First-principles data

Mg3ZnIn2P2N8 (P1), on the lattice of Mg3ZnGa2P2N8; r²SCAN; hole eff. mass (directional harmonic avg.) 1.246 mₑ